DFT results

DFT (PBEsol) run on manganese(II) selenide (MnSe) (P63/mmc), +3.6% biaxial strain in the (11-20) plane (remark: not the ground state) finished: net magnetic moment μ = 2.05 μB per atom
r2SCAN meta-GGA run on Al2Th3 (P4/mbm), +1.5% biaxial strain in the (001) plane finished: lowest optical phonon frequency at Γ (imaginary shown as negative) = 42.36 cm⁻¹
DFT (PBE) run on WMoN2 (P3m1), +2% biaxial strain in the (0001) plane, other dimensions held finished: ⟨dNN⟩ = 2.179 Å, shortest N–neighbor distance in the first coordination shell = 2.157 Å, longest N–neighbour distance in the first coordination sphere = 2.271 Å
PBE+rVV10L run on Zn2SeTe (P3m1) finished: C33 = 100.8 GPa, C44 = 19.17 GPa, polycrystalline Poisson's ratio ν (Hill average) = 0.304, longitudinal wave velocity of the polycrystalline aggregate = 3.913 km s⁻¹, shear sound speed (polycrystalline) = 2.075 km s⁻¹, elastic Debye temperature θD = 232.8 K
DFT (PBE) run on VLa2Ge6 (C2/m) finished: largest single-site spin moment (m_max) = 1.270 μ_B
DFT-LDA run on CsCl-type MnNi finished: net magnetic moment μ = 2.09 μB per atom
DFT (PBEsol) run on beta-silicon nitride (P63/m), -2% biaxial strain in the (10-10) plane finished: reciprocal of the direction-averaged inverse hole effective mass = 1.047 m₀, avg. in-plane stress (+ = tension) = -9.931 GPa
DFT (PBE) run on rock-salt AgCl (Fm-3m), at 1 GPa finished: average electron effective mass = 0.27 m₀ [experiment: AgCl (Fm-3m) at ambient pressure: electron mass 0.43 m_e]
MACE-MPA-0 (machine-learned potential) run on CaY2Se4 (Fd-3m) finished: ΔEf = -1.89 eV per atom
SevenNet-0 (machine-learned potential) run on hafnium mononitride (HfN) (Fm-3m), on the lattice of TiN finished: shear modulus (VRH average) = 156.7 GPa, Young's modulus (Voigt–Reuss–Hill average) = 414.3 GPa, C11 = 1308 GPa, C12 = -71.24 GPa, C44 = 16.72 GPa, polycrystalline Poisson's ratio ν (Hill average) = 0.322 [experiment: unstrained HfN (cubic, Fm-3m): Poisson's ratio 0.25; unstrained HfN (fcc, Fm-3m): Young's modulus 530 GPa; unstrained HfN (rock salt, Fm-3m): shear modulus 174 GPa]
r2SCAN meta-GGA run on Ga4N (Pm-3m) (remark: without LO-TO splitting) finished: highest optical phonon frequency at Γ = 248 cm⁻¹
PBE+D3(BJ) run on B2NAs (Amm2) finished: V/N = 12.6 A^3/atom